DFT results

Task: estimate the LDA result for Na2O (Fm-3m) (+3% shear strain between [001] and [110]).
Answer: conduction-band effective mass 0.33 m₀

Q: What does LDA give for InAl5As6 (P3m1) (+3.6% shear strain between [1-100] and [11-20]) (remark: doubtful)?
A: The conduction-band effective mass is 0.33 m₀.

Q: What does PBE+D3(BJ) give for ZrPtS4 (P2/m)?
A: The conduction-band effective mass is 0.42 m₀.

Task: estimate the PBEsol result for PtSn2S6 (P-3m1).
Answer: conduction-band effective mass 0.39 m₀

Q: What does r²SCAN+D3(BJ) give for Ga2AlN3 (P3m1) (+1.5% uniaxial strain along [11-20])?
A: The conduction-band effective mass is 0.21 m₀.

Task: estimate the rev-vdW-DF2 result for BiFeO3 (P4mm) (-0.8% biaxial strain in the (001) plane).
Answer: conduction-band effective mass 1.63 m₀

Q: What does PBE give for SbNi2AlO6 (R3) (-1% biaxial strain in the (0001) plane)?
A: The conduction-band effective mass is 0.36 m₀.

Task: estimate the PBEsol result for InAl3As4 (P-43m).
Answer: conduction-band effective mass 0.08 m₀

Q: What does r²SCAN give for HfTiO4 (P-421m) (+0.5% uniaxial strain along [100]) (remark: doubtful)?
A: The conduction-band effective mass is 3.48 m₀.

Q: What does LDA give for MgZnSe2 (Cm) (+2.4% uniaxial strain along [001], other dimensions held)?
A: The conduction-band effective mass is 0.13 m₀.

Task: estimate the r²SCAN result for CsNaNb2O6 (P4/mmm) (remark: doubtful).
Answer: conduction-band effective mass 0.42 m₀

Task: estimate the PBEsol result for paraelectric LiNbO3 (remark: doubtful).
Answer: conduction-band effective mass 0.57 m₀

Task: estimate the PBEsol result for pretulite (ScPO4) (+0.5% biaxial strain in the (001) plane) (remark: doubtful).
Answer: conduction-band effective mass 4.01 m₀

Task: estimate the PBE+D3(BJ) result for GeSi2N4 (Pm).
Answer: conduction-band effective mass 0.45 m₀

Task: estimate the PBE result for La3Ti2N3O4 (I-4m2) (+2% uniaxial strain along [110]).
Answer: conduction-band effective mass 0.48 m₀

Q: What does r²SCAN give for KI (Fm-3m) (at 4.5 GPa)?
A: The conduction-band effective mass is 0.46 m₀.
When KI (Fm-3m) at ambient pressure is measured, the electron mass is 0.4 m_e (band mass, cyclotron resonance).